DFT results

Task: estimate the r2SCAN result for orthorhombic HfTaC (hafnium tantalum carbide) (Pnma).
Answer: small-sphere absorption in water over the 400–700 nm range 14 μm²/μm³ and small-sphere absorption in water over the 700–1350 nm range 5.9 μm²/μm³

Task: estimate the r2SCAN result for monoclinic Sr-In-Sn compound SrIn<sub>2</sub>Sn<sub>3</sub> (C2/c).
Answer: number of 5p electrons per tin atom in filled states 2.6 and tin 5p band centre (filled states only, Fermi level at zero) -2.70 eV

Q: What does r2SCAN give for trigonal Ra<sub>3</sub>HfSn<sub>2</sub>O<sub>9</sub> (radium hafnium tin oxide) (P-3m1)?
A: The hull distance is 0.0 meV per atom, the cohesive energy E<sub>c</sub> is 5.64 eV atom⁻¹, the density is 9.30 g/cm³ and the ΔE<sub>f</sub> with SOC is -2.775 eV atom⁻¹.

Q: What does r2SCAN give for tetragonal cobalt distannide (I4/mcm)?
A: The interband contribution to ε<sub>2</sub> at 0.5 eV is 39, the interband contribution to ε<sub>2</sub> at 0.75 eV is 40, the interband contribution to ε<sub>2</sub> at 1 eV is 47, the interband contribution to ε<sub>2</sub> at 1.25 eV is 37, the interband contribution to ε<sub>2</sub> at 1.5 eV is 30 and the interband contribution to ε<sub>2</sub> at 2 eV is 22.

Task: estimate the r2SCAN result for monoclinic Ta<sub>2</sub>Te (tantalum telluride) (C2/m).
Answer: CIELAB lightness 76, CIELAB a* (+ red, − green) 1, CIE 1976 b* coordinate 2 and C* 2

Task: estimate the r²SCAN+rVV10 result for MnHf3Te8 (R-3m).
Answer: Fermi-level DOS including spin-orbit effects 0.30 per eV per atom

Task: estimate the r2SCAN result for tetragonal strontium diazenide (P4<sub>2</sub>/mnm).
Answer: number of 2p electrons per nitrogen atom in filled states 3.8 and nitrogen 2p band centre (filled states only, valence band top at zero) -5.60 eV

Q: What does HSE06 give for orthorhombic K<sub>2</sub>SrCdSb<sub>2</sub> (potassium strontium cadmium antimonide) (Pmc2<sub>1</sub>)?
A: The calculated electronic band gap is 0.90 eV.